## orthorhombic AsIn$_3$P$_2$ (Imm2, No. 44)
MS0 results
electron effective mass: 0.05 m₀

## tetragonal AgGaMg$_2$Te$_4$ (I$\bar{4}$2m, No. 121)
r²SCAN results
electron effective mass: 0.17 m₀